HSE06 predicts that TaMgO2N (P-1) has a net magnetization of 0.00 Bohr magnetons per atom. r²SCAN predicts that Al3Cu2NiLu3 (P-62m) has a net magnetization of 0.00 Bohr magnetons per atom.